Crystal & Case & Functional & Remark & Rh 3d5/2 binding energy (referenced to the Fermi level, calibrated to one measured line) [eV] & Binding energy offset of the rhodium 3d5/2 photoemission peak from the substrate's own peak [eV] \\
\hline
pristine Rh(111) & surface Rh atom (bonded to 9 Rh, and to S of the adsorbate; level with the adsorbate-free surface's top heavy atom) beside reacted SF6 (split into F3S (on Rh) and 3 × F (on Rh)), at a coverage of 1.01/nm² & PBEsol ΔSCF on r2SCAN+rVV10 geometries & its lab check passed, but had no case like this; other products may be lower & 306.72 & -0.50 \\